DFT results

Task: estimate the PBE+D3(BJ) result for the neutral S vacancy (next to 2 Sn and 1 V) in VNbSnS6 (Cm, #8) (supercell of 27 atoms).
Answer: D(E) averaged from about 0.4 eV below to about 0.4 eV above EF 0.454 states/eV per atom, spin polarisation of the electronic states near the Fermi level 4.58 %, total spin moment per cell 1.23 Bohr magnetons and highest spin magnetic moment among all atomic sites 0.741 Bohr magnetons

Q: What does GGA-PBEsol give for GaAl2As3 (C2/m)?
A: The D(E) averaged from about 0.4 eV below to about 0.4 eV above EF is 0.426 states/eV per atom.

Task: estimate the WC result for neutral antisite B on the Li sublattice in LiB2C4 (Amm2, #38) (supercell of 28 atoms).
Answer: D(E) averaged from about 0.4 eV below to about 0.4 eV above EF 0.113 states/eV per atom

Task: estimate the GGA-PBEsol result for neutral antisite Cu on the As sublattice in lautite (CuAsS) (Pnma, #62) (supercell of 24 atoms).
Answer: D(E) averaged from about 0.4 eV below to about 0.4 eV above EF 0.274 states/eV per atom

Task: estimate the PBE+D3(BJ) result for a P-for-Te substitution (next to 3 Sc) in ScSbSeTe2 (R3m, #160) (1-in-14 replacement) (remark: doubtful).
Answer: D(E) averaged from about 0.4 eV below to about 0.4 eV above EF 0.116 states/eV per atom

Task: estimate the RPBE result for a neutral C-on-Si antisite (next to 4 Ge) in Si3CGe2 (P3m1) (24-atom cell).
Answer: D(E) averaged from about 0.4 eV below to about 0.4 eV above EF 0.124 states/eV per atom

Q: What does LDA give for neutral interstitial Ga in Ga2Sc2Mg (P4/mbm, #127) (supercell of 30 atoms)?
A: The D(E) averaged from about 0.4 eV below to about 0.4 eV above EF is 0.630 states/eV per atom.

Q: What does GGA-PBEsol give for neutral interstitial Al in fcc aluminum (supercell of 36 atoms)?
A: The D(E) averaged from about 0.4 eV below to about 0.4 eV above EF is 0.422 states/eV per atom.